DFT-r2SCAN gives cubic La$_{3}$ThAs$_{4}$ in Pm$\bar{3}$m, #221 a formation energy of -1.79 eV per atom.